Simulation summary

NiSnF4 (P-1) was studied in r2SCAN+U, where its vibrational free energy at 50 K equals 44 meV atom⁻¹, its vibrational free energy at 100 K equals 41 meV atom⁻¹, its vibrational free energy at 200 K equals 27 meV atom⁻¹, its vibrational free energy at 298 K equals 3 meV atom⁻¹, its vibrational free energy at 600 K equals -110 meV atom⁻¹ and its vibrational free energy at 1000 K equals -319 meV atom⁻¹.

brannerite-type MgV2O6 (C2/m) was studied in r2SCAN+rVV10, where its vibrational free energy at 50 K equals 79 meV atom⁻¹, its vibrational free energy at 100 K equals 78 meV atom⁻¹, its vibrational free energy at 200 K equals 70 meV atom⁻¹, its vibrational free energy at 298 K equals 55 meV atom⁻¹, its vibrational free energy at 600 K equals -24 meV atom⁻¹ and its vibrational free energy at 1000 K equals -182 meV atom⁻¹.

CuMnGeS4 (Imma) was studied in r²SCAN, where its vibrational free energy at 50 K equals 38 meV atom⁻¹, its vibrational free energy at 100 K equals 36 meV atom⁻¹, its vibrational free energy at 200 K equals 21 meV atom⁻¹, its vibrational free energy at 298 K equals -4 meV atom⁻¹, its vibrational free energy at 600 K equals -123 meV atom⁻¹ and its vibrational free energy at 1000 K equals -338 meV atom⁻¹.

Ca2ZnPN (P2_1/m) was studied in r²SCAN, where its vibrational free energy at 50 K equals 45 meV atom⁻¹, its vibrational free energy at 100 K equals 43 meV atom⁻¹, its vibrational free energy at 200 K equals 30 meV atom⁻¹, its vibrational free energy at 298 K equals 7 meV atom⁻¹, its vibrational free energy at 600 K equals -102 meV atom⁻¹ and its vibrational free energy at 1000 K equals -305 meV atom⁻¹.